HSE06+D3(BJ) run on AuGaSSe (P63mc), on the lattice of InGaSSe finished: density of states within about 0.2 eV of the Fermi energy = 0.493 states/eV per atom